Within r2SCAN+rVV10, rubidium metaarsenite (Pbcm) is found to have a ρ$_{calc}$ of 4.20 g/cm3, a signed distance to the hull of all other phases (positive above) of -46 meV per atom and a cohesive energy per atom of 4.08 eV atom⁻¹.

Na$_{2}$BO$_{2}$(OH) (Pnma) was studied in r²SCAN, where its calculated band gap E$_{g}$ equals 4.60 eV.